Computed values

r2SCAN+rVV10 gives Cs2 Ge4 Hg1 (Pmmn) a bulk modulus of 15 GPa.

GGA-PBEsol predicts that Ga1 H6 Li1 Mg1 (P1) has a ΔE_f of -0.10 eV per atom.